According to DFT (PBE), a (11-20) slab of MnSb (manganese antimonide) (space group P63/mmc, hexagonal) (film thickness 4.0 Å) has a density of states within about 0.4 eV of the Fermi level of 0.609 states/eV per atom, a spin polarisation near the Fermi level of -8.72 % and a largest spin moment on one atom of 3.592 μB.

At the DFT (PBE) level, a N(O) center (3-fold site) in monoclinic hafnium oxide (substitution level 1/16) shows a net spin moment of the cell of 1 μB and a largest spin moment on one atom of 0.586 μB.